Simulation summary

formula	case	theory	remark	decadic logarithm of the reaction rate constant in cm³ per molecule per second at 100 °C in the high-pressure limit	decadic logarithm of the reaction rate constant in cm³ per molecule per second at 200 °C in the high-pressure limit	decadic logarithm of the reaction rate constant in cm³ per molecule per second at 300 °C in the high-pressure limit	decadic logarithm of the reaction rate constant in cm³ per molecule per second at 400 °C in the high-pressure limit
the gas-phase abstraction Ru(C2H5)Cp(CO)2 + OH → Ru(C2H4)Cp(CO)2 + H2O	-	transition-state theory with Eckart tunneling on ωB97M-V//ωB97X-D3(BJ)	not checked against measurements; overstated, as the saddle lies below the reactants	-12.9	-12.9	-12.9	-12.9
gas-phase ligand exchange Ir(acac)(CO)2 + AlI3 → IrI(CO)2 + Al(acac)I2	acac: acetylacetonate	transition-state theory with Eckart tunneling on ωB97M-V//ωB97X-D3(BJ)	not checked against measurements; in ωB97M-V at 300 °C it's limited by collisions, so only an upper bound; one step's saddle wasn't found in DFT; overstated, as the saddle lies below the reactants	-9.8	-9.7	-9.7	-9.8
the gas-phase reaction Hf(N(CH3)2)4 + SiH3NHSiH3 → Hf(N(SiH3)2)(N(CH3)2)3 + HN(CH3)2	second reactant: a molecular model of an imide bridge; surface modeled: silicon nitride	transition-state theory with Eckart tunneling on PBE0-D3(BJ)//ωB97X-D3(BJ)	not checked against measurements; overstated, as the saddle lies below the reactants	-15.1	-15.3	-15.4	-15.5
the gas-phase ligand exchange NbF5 + SiH2Cl2 → NbHF4 + SiHCl2F	-	transition-state theory with Eckart tunneling on PBE0-D3(BJ)//ωB97X-D3(BJ)	not checked against measurements	-23.7	-21.8	-20.6	-19.7